Calculated properties

When hexagonal RbZnP in P6$_3$/mmc, #194 is calculated with PBEsol, the bulk modulus is 40 GPa.
We ran PBEsol on a neutral boron interstitial defect ($\mathrm{B_{i}}$) in tetragonal U$_2$PtC$_2$ in I4/mmm, #139 (supercell of 25 atoms) and found that its density of states within about 0.4 eV of the Fermi level is 1.723 states/eV per atom, its spin polarisation near the Fermi level is 50.76 %, its net spin moment of the cell is 11.64 μB and its largest spin moment on one atom is 1.032 μB.
When a film, in (010) orientation, of RhCu$_5$ (approximately 7 Å thick, with Ag on the outermost Cu sites) is calculated with HSE06, the work function is 4.43 eV.
We ran LDA on neutral antisite arsenic on the phosphorus sublattice ($\mathrm{As_{P}}$) (site 4 of 5) in trigonal In$_2$Al$_4$P$_5$As in P3m1, #156 (48-site supercell, all Δμ = 0 relative to the elemental phases) (remark: doubtful: it includes the strain energy of another functional's geometry) and found that its formation energy is 0.11 eV.
When tetragonal niobium oxide arsenate in P4/n, #85 is calculated with PET-OMat-S (machine-learned potential), the volume is 13.4 Å³/atom.
We ran N12 on Y substituting for La (12-fold site) in MgLaSn2 in I-42m (1 in 8) and found that its density of states within about 0.4 eV of the Fermi level is 0.389 states/eV per atom.
We ran BEEF-vdW on the (100) surface of RuCo4Ni2 in I4mm (3.8 Å film) (remark: doubtful: it includes the strain energy of another functional's geometry) and found that its surface energy is 2.40 J/m2.
When the (100) face of tetragonal IrPdZnSn in I-4m2, #119 (film thickness 12.4 Å) is calculated with SevenNet-0 (machine-learned potential), the surface energy is 0.86 J/m2.